Simulation summary

Q: What does DFT (PBEsol) give for Hf(C) in 4H-SiC (4H polytype, hexagonal (h) C site, charge +2, Hf relaxed off the site, like an interstitial beside a vacancy) (remark: from a small supercell, whose images affect the defect strongly)?
A: The interatomic distance between Hf and the 3rd through 4th nearest of the carbon atoms neighboring it or its unrelaxed position is 2.44 Å, the Hf–C stretching force constant for the 3rd to 4th nearest C among the neighbors of Hf and of its initial site is 3.0 eV/Å², the Hf–Si distance (4th to 5th nearest Si among the neighbors of Hf and of its initial site) is 2.48 Å, the k_stretch(Hf–Si) for the 4th–5th closest Si to Hf among those adjacent to it or to its initial site is 10.2 eV/Å², the 6th shortest Hf···Si contact distance among Si atoms adjacent to Hf or to its initial position is 3.14 Å and the k_stretch(Hf–Si) for the 6th closest Si to Hf among those adjacent to it or to its initial site is -0.3 eV/Å².